Calculated properties

Crystal & Space group & Case & Theory & Remark & Result \\
\hline
Ta3Pt & Pm-3n & Cu substituting for Pt, 1 in 8 & GGA-PBEsol & - & mean density of states in a window of roughly ±0.4 eV centred on E$_F$ 0.955 states/eV per atom \\
Y6Zn5Sn & Immm & neutral B interstitial, 24-atom cell & r²SCAN & - & mean density of states in a window of roughly ±0.4 eV centred on E$_F$ 0.631 states/eV per atom \\
Ta2Mo2S3Se5 & P3m1 & - & HSE & - & mean density of states in a window of roughly ±0.4 eV centred on E$_F$ 0.308 states/eV per atom \\
Ni$_7$Sn & Fm$\bar{3}$m, #225 & Mn at the Ni position (next to 12 Ni), 1 out of 28 & r²SCAN & - & mean density of states in a window of roughly ±0.4 eV centred on E$_F$ 0.925 states/eV per atom; spin polarization near E$_F$ -58.56 %; maximum local spin moment 3.820 μ_B \\
C40 TiSi2 & P6222 & Cd substituting for Si, 16.7% Cd & r2SCAN+SOC & - & mean density of states in a window of roughly ±0.4 eV centred on E$_F$ 0.607 states/eV per atom \\
ZrInN$_2$ & P4/nmm, #129 & - & optB88-vdW & - & mean density of states in a window of roughly ±0.4 eV centred on E$_F$ 0.189 states/eV per atom \\
Rh6CuAl5 & C2/m & - & HSE & - & mean density of states in a window of roughly ±0.4 eV centred on E$_F$ 0.199 states/eV per atom \\
Sc6As2SeS & Pm & - & r²SCAN & - & mean density of states in a window of roughly ±0.4 eV centred on E$_F$ 0.624 states/eV per atom; alloy formation enthalpy from the P21/m parent compounds Sc$_3$AsSe and Sc$_3$AsS 4.633 meV per atom \\
W$_3$PN$_2$ & R32, #155 & - & GGA-PBEsol & - & mean density of states in a window of roughly ±0.4 eV centred on E$_F$ 0.547 states/eV per atom; VRH shear modulus G 52.81 GPa; E$_{Hill}$ 148.8 GPa; Γ-point frequency of the computational cell's topmost phonon branch 518.0 cm^-1; Poisson's ratio from the Hill-averaged bulk and shear moduli 0.409; polycrystalline longitudinal sound velocity 4.889 km/s \\
Ta2NbWC2 & P3m1 & - & r2SCAN+rVV10 & - & mean density of states in a window of roughly ±0.4 eV centred on E$_F$ 0.322 states/eV per atom \\
V$_2$W$_2$B$_3$C & Cm, #8 & - & LDA & - & mean density of states in a window of roughly ±0.4 eV centred on E$_F$ 0.473 states/eV per atom \\
Ba$_2$YbReO$_6$ & Fm$\bar{3}$m, #225 & As at the O position, 1 out of 24 & HSE & doubtful: the run may have ended in a false, metastable or unconverged electronic or spin state & mean density of states in a window of roughly ±0.4 eV centred on E$_F$ 0.346 states/eV per atom \\